First-principles data

When Pt on Si's site next to interstitial Na in diamond cubic Si (Fd-3m) (charge 0, spin 1/2, about C1 symmetry, nucleus: Si with 4 Si at 2.35 to 2.50 Å and 1 Na at 2.74 Å, 3.89 Å from the atom with the most spin) is calculated with DD-PBE0 on HSE06 geometries (remark: the ground state is unsure; the isotropic part lacks core polarization), the A_iso(²⁹Si) is -25.7 MHz and the ²⁹Si dipolar hyperfine coupling T (A∥ = a_iso + 2T) is -3.61 MHz. When an O atom (neighbours Ga at 1.86 Å (which has 4 O), Ga at 1.89 Å (4 O), Ga at 1.95 Å (5 O)) in amorphous In-Ga-O with In:Ga = 1:5 (quenched, defect-free, sample ID 7, 1 eV broadening applied, energy calibrant: measured ZnO peak) is calculated with r2SCAN with half a core hole (remark: such values missed their lab check; a learned potential made the glass), the E_onset (O K-edge, σ = 0.25 Mb) is 533.18 eV, the O K-edge XAS centroid (528–548 eV) is 539.19 eV, the E_peak (O K-edge XAS, peak 1 of 3) is 536.0 eV, the energy position of oxygen K-edge XANES peak 2 of 3 is 540.0 eV and the O K-edge XAS peak energy E_peak (3rd of 3) is 544.8 eV. When cadmium incorporated on the indium sublattice in cubic indium sesquioxide (charge +1, spin 1, on the In site with 6 O at a mean 2.19 Å, about C2 symmetry, nucleus: In with 6 O at 2.15 to 2.27 Å, 2.27 Å from the atom with the most spin, mean of 2 alike) is calculated with PBEsol on HSE06 geometries (remark: a lower, rearranged state exists), the ¹¹⁵In nuclear quadrupole coupling constant is 154 MHz and the atomic spin population (Voronoi partitioning) is -0.004 electrons. We ran r²SCAN on the (10-11) surface plane of tantalum mononitride (TaN) (P-6m2, #187) (WC structure type, 17.2 Å relaxed slab, surface cell 1×1, cleavage spacing 1.59 Å, Ta/N terminated faces, at the N-terminated surface the N atom lying 1.82 Å below the outermost atom) (remark: r2SCAN probably overstates the clean faces' magnetism) and found that its out-of-plane displacement Δz from the bulk site (positive outward) is 0.00 Å, its in-plane displacement from the bulk position is 0.00 Å, its q_Bader is -1.63 e, its nearest N–Ta separation is 2.226 Å and its site-resolved magnetic moment is 0.00 μB. When the reaction Si-O + HBr → Si-Br + H-O of one molecule with one Si-O bond in amorphous SiO2 network averaging 1/6 OH group per Si atom (model stoichiometry Si36O75H6) (one site chosen for a low-lying TS, d(Si–O) = 1.64 Å, ∠Si–O–Si = 125°, 4 O on the attacked Si, 2 Si on the leaving O) is calculated with r2SCAN+rVV10 (remark: this method missed its lab check on reaction energies; the glass is a bond-switching model), the energy of the product minus that of the free molecule plus the empty glass is 0.28 eV. We ran r2SCAN+rVV10 on a freestanding Hf0.5Zr0.5O2 membrane with (111) faces and 6 cation layers, derived from the monoclinic P21/c polymorph (Hf/Zr alternating plane by plane, clean surfaces, 1 substitutional Sr at Hf sites with 1 O vacancy in a 49 Å² lateral cell, dopants in the second cation layer from the surface) (remark: not checked against measurements; the k-mesh can miss a band edge) and found that its dopant-side surface ionization potential is 6.58 eV, its E_vac − E_VBM at the far surface is 6.93 eV, its electron affinity χ on the dopant side is 2.67 eV, its electron affinity of the far surface is 3.02 eV and its calculated VBM–CBM gap (counting any surface states) is 3.91 eV. We ran LAK on r2SCAN geometries on an O atom (bonded to 1 In, 2 Ga and 1 Zn; 3.37 Å from the defect) at an O vacancy (charge +2; the missing O was bonded to 3 In and 1 Ga; nearest metals In at 2.4 Å, In at 2.5 Å, In at 2.5 Å, Ga at 2.5 Å and Ga at 3.2 Å) in amorphous indium gallium zinc oxide with an atomic ratio of In:Ga:Zn = 1:4:1 (remark: such values missed their lab check; a learned potential made the glass; includes a lasting rearrangement of the glass) and found that its NQCC C_Q for ¹⁷O is 4.04 MHz. When the wet-etch step in which HBr in water breaks the Ga-Sb bond of the GaSb cluster model GaCl2(H2O)-SbH2 (1 M pre-complexed etchant, +3 explicit H2O, new metal-ligand bond forms first) is calculated with ωB97M-V/SMD//B3LYP-D4 (remark: this method missed its lab check; the vibrations don't confirm a saddle; includes the metal's uptake of water; the metal may hold too few waters), the relative electronic energy of TS3 (Ga-Sb scission, separated reactants set to zero) is -11.3 kJ/mol. We ran r²SCAN on La on Hf's site next to interstitial H in HfO2 (Pca21) (charge -2, C1 symmetry) and found that its smallest bond length r(H–Hf) at the defect centre is 2.016 Å and its total spin magnetic moment is 0 μB. When interstitial Cl in amorphous In-Ga-Zn oxide (In:Ga:Zn = 3:2:1) (mean over sites, Fermi level at the conduction band minimum, against ½Cl2) is calculated with r²SCAN (remark: a learned potential made the glass; not checked against measurements), the formation energy of the defect in the -1 charge state is -0.67 eV. We ran DD-PBE0 on HSE06 geometries on substitutional mercury in carbon (C) (Fd-3m, #227) (charge 0, spin 1, about C2v symmetry, nucleus: C with 4 C at 1.50 to 1.57 Å, 1.5 Å from the atom with the most spin, mean of 2 alike) and found that its isotropic ¹³C hyperfine coupling constant is -6.98 MHz, its dipolar part of the ¹³C hyperfine interaction, (A∥ − A_iso)/2 is 0.79 MHz and its atomic spin population (Voronoi partitioning) is 0.009 electrons. When CCHCHCHC adsorbed on Ir(111) with an O precoverage of 5.8 nm⁻² (periodic surface cell of 1.03 square nanometres) is calculated with optB88-vdW//rev-vdW-DF2 (remark: the same calculation in rev-vdW-DF2 missed its lab check on clean surfaces; the layer rearranges into a higher form than its reference, and a lower one may exist), the formation energy ΔEf with respect to gaseous CH4 and H2 is 5.55 eV and the change in adsorption energy relative to the clean surface (positive = weaker binding) is 1.07 eV. When cubic (zinc blende) ZnO with 8.33 cation% substitutional Na and compensating O vacancies (4.17% of O sites) (stress-free, Zn44Na4O46 SQS supercell, one configuration) is calculated with GGA-PBEsol (remark: not checked against measurements), the ΔE vs. wurtzite (B4) is 17.0 meV per formula unit. When the SiH3–Cl bond-breaking step SiH3Cl* → SiH3* + Cl* on Si-terminated NbSi2(10-12) with 7.8 CH3O nm⁻² preadsorbed (periodic surface cell of 1.53 square nanometres) is calculated with r2SCAN+rVV10//rev-vdW-DF2 (remark: the same calculation in rev-vdW-DF2 missed its lab check on clean surfaces' barriers; the saddle has no imaginary mode on a rigid slab; the surface itself rearranges; the layer rearranges into a higher form than its reference, and a lower one may exist; the barrier may be too low, as DFT didn't follow the whole path; it binds differently on the clean surface), the transition-state destabilization relative to the clean surface, both energies referenced to the gas (positive = less stable) is 2.43 eV. We ran LAK on r2SCAN geometries on an O atom (bonded to 4 In; 2.45 Å from the defect) at interstitial H (charge +1; as a hydroxyl; nearest metals In at 2.5 Å, In at 2.6 Å, In at 2.7 Å, In at 2.8 Å and In at 3.2 Å) in amorphous In-Zn-O with In:Zn = 5:1 (remark: such values missed their lab check; a learned potential made the glass; the sign means little, as η is near 1) and found that its NQCC C_Q for ¹⁷O is 1.63 MHz. We ran ωB97M-V//ωB97X-D3(BJ) on the homogeneous gas-phase silylation step MoOCl3 + SiH2Cl2 → MoO(SiHCl2)Cl2 + HCl (remark: not checked against measurements) and found that its H(products) − H(reactants) at 298 K is 55.0 kJ/mol, its Gibbs free energy of reaction at 100 °C and 1 bar is 63.9 kJ/mol, its Gibbs free energy of reaction at 200 °C and 1 bar is 66.9 kJ/mol, its Gibbs free energy of reaction at 300 °C and 1 bar is 69.9 kJ/mol and its Gibbs free energy of reaction at 400 °C and 1 bar is 72.9 kJ/mol.